| compound | space group | system | measured | theory | remark | result |
|---|---|---|---|---|---|---|
| rhombohedral hafnium platinum nickel silicide (Hf2PtNiSi2) | R3m | - | - | DFT (r2SCAN) | doubtful | mean electron effective mass 1.29 m_e |
| tetragonal vanadium nitride(110) slab | I41md | 5.6 Å thick film | bulk VN (NaCl type, Fm-3m): band gap 0 eV (a metal, no gap) | r²SCAN+rVV10 | doubtful: the gap is so narrow that the bands may be crossed or inverted | calculated band gap 0.10 eV |
| hexagonal NbMo3S4Se4 | P-6m2 | - | - | GFN1-xTB (tight binding) | doubtful: it relaxed to a cell whose proportions differ from the given one's by over 8% | density of states within about 0.4 eV of the Fermi level 0.387 states/eV per atom; shear modulus (Hill average) 20.19 GPa; Young's modulus (Hill average) 53.42 GPa; elastic constant C11 126.6 GPa; elastic constant C12 36.98 GPa; elastic constant C13 13.31 GPa |
| triclinic Sn3Ge3Se2Te4 | P1 | germanium-site antimony (SbGe) (site 3 of 3), substitution level 1/6 | - | r²SCAN+rVV10 | doubtful | substitution energy 0.63 eV |
| monoclinic Pd18Tl2In25 intermetallic | Cm | middle dopant pair | - | DFT (r2SCAN) | doubtful: the reference from which the result counts may be unsound | interaction energy of the pair (negative for attraction) 0.093 eV |
| tetragonal mercury sulfide(001) slab | P42/mnm | 12.5 Å thick film | - | DFT-PBEsol | - | electron affinity 5.17 eV |
| orthorhombic Au3Ag4 intermetallic | Immm | (010) slab, 6.1 Å thick film | - | HSE12s | doubtful: it includes the strain energy of another functional's geometry | surface energy 0.92 J/m2 |
| lanthanum iridium germanide (La2IrGe) | - | slab cut parallel to the (100) plane, film thickness ~11 Å, plane indexed on the ordered lattice, Y replacing the outermost La atoms | - | DFT-PBEsol | - | work function 3.44 eV |
| pyrochlore indium disilicate | - | oxygen-site hydrogen (HO) (4-fold site), substitution level 1/28 | - | hybrid DFT (HSE06) | doubtful: it includes the strain energy of another functional's geometry | substitution energy 5.99 eV |
| rhombohedral radium tin fluoride (RaSnF6) | R-3 | (11-20) slab, 3.8 Å thick film | - | HISS+SOC | - | calculated smallest direct gap 8.825 eV |
| tetragonal Hf2Pd9Sn intermetallic | P4/mmm | hafnium-site zirconium (ZrHf), substitution level 1/4 | - | DFT (r2SCAN) | - | substitution energy 0.16 eV |
| orthorhombic Ir2RhAl8 intermetallic | Immm | (001) slab, 17.1 Å thick film | - | DFT (LDA) | doubtful: it includes the strain energy of another functional's geometry | surface energy 2.04 J/m2 |